Calculated properties

Calculations on the As 3d5/2 core level of CuPt-ordered GaAlAs2 (R3m) with DFT-HSE06 yield a binding energy below the valence band edge of 39.83 eV. Calculations on Bi2SeS2 (Immm) with r2SCAN + spin-orbit coupling (remark: The undoped crystal's own electrons and holes change the coefficient by 10 μV/K or more up to 10¹⁹ per cm³ at 600 K and up to 10²⁰ at 900 K, and the second set's often at heavier doping and lower temperature too. Those values, of which some even have their sign reversed, hang on the gap, and on giving electrons and holes the same relaxation time. r2SCAN usually makes a gap too narrow. HSE06 gives these bands a gap of 0.41 eV) yield a Seebeck coefficient along c at zero doping and T = 300 K of -127 μV K⁻¹, a Seebeck coefficient along c at zero doping and T = 600 K of -184 μV K⁻¹ and a Seebeck coefficient along c at zero doping and T = 900 K of -187 μV K⁻¹. With DFT-r2SCAN, we obtain for AgCu2TaS4 (P-42m) (at 600 K) a grain-interior phonon thermal conductivity parallel to a at 100 nm grain size of 1.1 W/m-K, a single-grain lattice thermal conductivity κl (b axis, 100 nm grain) of 1.1 W/m-K and a κL along c in a single 100 nm grain of 0.76 W/m-K. With DFT-r2SCAN, we obtain for Sc3ZrN4 (scandium zirconium nitride) (Cmmm) a vibrational free energy at 50 K of 70 meV per atom, a vibrational free energy at 100 K of 69 meV per atom, a vibrational free energy at 200 K of 64 meV per atom, a vibrational free energy at 298 K of 52 meV per atom, a vibrational free energy at 600 K of -22 meV per atom and a vibrational free energy at 1000 K of -175 meV per atom. With DFT-r2SCAN, we obtain for Ti6C3N2 (C2/m) a highest lattice vibrational frequency of 744 1/cm, a ⟨ωph⟩ of 426 1/cm, a Debye temperature θD from the average phonon frequency of 817 K, a maximum phonon gap of 71 1/cm, an energy of zero-point lattice vibrations of 79.2 meV per atom and a specific isochoric heat capacity cv at T = 298 K of 0.550 kJ/(kg K). Calculations on Sr3YCr2O8 (strontium yttrium chromium oxide) (P1) with r2SCAN+U yield a root-mean-square displacement of strontium atoms along a at 298 K of 0.077 Å, a Sr rms displacement from equilibrium along b, ⟨u_b²⟩^(1/2), at 298 K of 0.078 Å, an rms displacement of Sr along c at 298 K of 0.065 Å, a root-mean-square displacement of yttrium atoms along a at 298 K of 0.074 Å, an Y rms displacement from equilibrium along b, ⟨u_b²⟩^(1/2), at 298 K of 0.077 Å and an rms displacement of Y along c at 298 K of 0.065 Å. With DFT-r2SCAN, we obtain for ordered TiGe0.5Si1.5 (Pmmn) (calculated at 300 K) a 50% quantile of the κL-weighted phonon frequency distribution of 142 1/cm and a 90% quantile of the κL-weighted phonon frequency distribution of 288 1/cm. With r2SCAN+rVV10, we obtain for BaSnP2Se8 (P-3) a vibrational free energy at 50 K of 28 meV per atom, a vibrational free energy at 100 K of 22 meV per atom, a vibrational free energy at 200 K of -4 meV per atom, a vibrational free energy at 298 K of -40 meV per atom, a vibrational free energy at 600 K of -193 meV per atom and a vibrational free energy at 1000 K of -455 meV per atom.